First-principles data

AlPSe4 (space group I-4)
functional: TASK
calculated excess of the least direct gap over the band gap in TASK: 0.31 eV

AlTlO3 (space group Pnma)
functional: r2SCAN meta-GGA
density: 8.98 g/cm³
energy above competing phases: 48 meV/atom
cohesive energy: 4.84 eV/atom

kyanite-type Al2GeO5
functional: HSE06 hybrid DFT
calculated least direct gap: 6.16 eV
density: 4.43 g/cm³
energy above competing phases: -17 meV/atom

Ta2TiO6 (space group P42/mnm)
functional: r²SCAN+U, at 300 K with vibrations
volume at 300 K with vibrations by r2SCAN+U: 11.84 Å³ per atom

WMoO4 (space group Cmmm), temperature: 300, mass of: W, mass: 96.0
functional: Boltzmann equation in r²SCAN+U, with W's mass set to 96
mean width of the phonons, as a share of their frequency, at 300 K by the Boltzmann equation in r2SCAN+U, with one element's mass changed: 0.93 %
share of the lattice thermal conductivity that is tunnelling between modes at 300 K by the Boltzmann equation in r2SCAN+U, with one element's mass changed: 0.61 %
share of the heat-carrying phonons' scattering that is by four-phonon collisions at 300 K by the Boltzmann equation in r2SCAN+U, with one element's mass changed: 3.2 %
free path beyond which half of the heat is carried at 300 K by the Boltzmann equation in r2SCAN+U, with one element's mass changed: 67.1 nm

ScAlO3 (scandium orthoaluminate) (space group C2/m), temperature: 300, grain: 1
functional: r2SCAN meta-GGA
lattice thermal conductivity in its best direction at 300 K by the Boltzmann equation in r2SCAN: 37.20 W/(m K)
mean lattice thermal conductivity with one isotope of each element at 300 K by the Boltzmann equation in r2SCAN: 26.19 W/(m K)
share of the heat-carrying phonons' scattering that is by four-phonon collisions at 300 K by the Boltzmann equation in r2SCAN: 3.0 %
free path beyond which half of the heat is carried at 300 K by the Boltzmann equation in r2SCAN: 65.4 nm
lattice thermal conductivity along a at 300 K by the Boltzmann equation in r2SCAN: 17.31 W/(m K)
lattice thermal conductivity along b at 300 K by the Boltzmann equation in r2SCAN: 37.20 W/(m K)

Mg2CaBa2As2F4 (space group I4/mmm), gap: HSE06, wavelength: 193, thickness: 500
functional: r2SCAN meta-GGA
calculated Kane energy of the transition across the least direct gap: 0.00 eV

ordered CaTa0.5Nb0.5O2F (space group Pma2), temperature: 300
functional: r2SCAN meta-GGA
share of the heat-carrying phonons' scattering that is by four-phonon collisions at 300 K by the Boltzmann equation in r2SCAN: 7.5 %
free path beyond which half of the heat is carried at 300 K by the Boltzmann equation in r2SCAN: 31.3 nm

RhMg2Sb (space group F-43m)
functional: r2SCAN meta-GGA
net magnetic moment: 0.00 μB per atom

BaSi(PO4)2 (space group C2/m)
functional: r2SCAN meta-GGA
density: 3.93 g/cm³
energy above competing phases: -19 meV/atom
cohesive energy: 5.85 eV/atom

TaTiHf2Pb2BaKS12 (space group P-1)
functional: r2SCAN meta-GGA
shear modulus: 25 GPa
Young's modulus: 61 GPa

RaPbSi (space group Pmn21)
functional: r2SCAN meta-GGA
bulk modulus: 25 GPa

Ti3Al8N12 (space group P31m)
functional: DFT (PBEsol)
net magnetic moment: 0.00 μB per atom

BeCaO2 (space group P3121), temperature: 300, grain: 20
functional: r2SCAN meta-GGA
lattice thermal conductivity along c at 300 K by the Boltzmann equation in r2SCAN: 10.57 W/(m K)

full-Heusler MnRu2Ge, (111) surface plane
functional: r2SCAN meta-GGA
work function: 4.66 eV

La4Si3 (space group I-43d), temperature: 600, bands: hse06
functional: Boltzmann transport at a constant relaxation time (r²SCAN's bands fitted to HSE06's, with spin-orbit coupling)
Seebeck coefficient without doping at 600 K: 11 μV/K